Computed values

1. RbYS2 [P63/mmc, hexagonal]: DFT (PBEsol) minimum optical phonon frequency ω_min at the Γ point (imaginary modes negative) 47.23 cm^-1, lattice thermal conductivity (κxx + κyy + κzz)/3 at 300 K 4.052 W/m-K, phonon thermal conductivity κph in the plane normal to c at 300 K 4.817 W/m-K, lattice thermal conductivity parallel to c (300 K) 2.522 W/m-K, average κL at 300 K (isotopically pure) 4.093 W/m-K
2. MgCdZnS3 [R3m], -2% uniaxial strain along [11-20]: DFT (r2SCAN) average volume per atom 22.3 Å³/atom
3. ScZrNi2 [Fm-3m], on the lattice of ScZrRu2: DFT (LDA) DOS within ~0.2 eV of EF 0.896 states/eV per atom, mean carrier speed at the Fermi energy 3.747 10⁵ m/s, largest single-site spin moment (m_max) 0.000 μ_B
4. stannite Cu2HgSiTe4 [I-42m, tetragonal]: DFT (r2SCAN) minimum optical phonon frequency ω_min at the Γ point (imaginary modes negative) 36.21 cm^-1